Within HSE06-D3(BJ)//r²SCAN+rVV10 with a CCSD(T) cluster correction, the etch step H2O2(g) → H2O (near the surface, with no covalent bond to it) + O (on its neighbour Si and the site's own Si), with the surface's Si-Si (the named bond) parted (the first reaction of H2O2 near the Si-Si back bond of (*Si)2SiF2; once the site has reacted with 1 HF) on Si(111):H with one H per top Si (A = 1.15 nm² per surface cell) (remark: not checked against measurements) is found to have an initial-state adsorption energy E_ads (negative values indicate binding) of -0.29 eV and a reaction energy ΔEr from the isolated reactants to the product of -5.49 eV.

The etch step (*O)3Si(OH) + HI(g) → (*O)3SiI + H2O(g) (HI replacing OH) on amorphous SiO₂ with a surface OH concentration of 4.1 × 10¹⁴ cm⁻² (Si site with initial Si–O bond lengths of 1.59, 1.61, 1.64 and 1.65 Å, cell area 1.45 nm²) was studied in rev-vdW-DF2//r²SCAN+rVV10 (remark: not checked against measurements; one patch of a glass that a learned potential made; one site of one small amorphous model; the surface is metastable, as it has a lower form), where its initial-state adsorption energy E_ads (negative values indicate binding) equals -0.37 eV, its energy of reaction between the separated reactants and the separated products equals 0.76 eV, its ΔE_rxn (separated reactants → adsorbed products, before desorption) equals 0.15 eV and its desorption energy (E_des) of the gas-phase product equals 0.61 eV.